compound & space group & method & mean atomic volume [Å^3/atom] \\
\hline
InSr2O3H & I4mm, #107 & DFT (r2SCAN) & 15.7 \\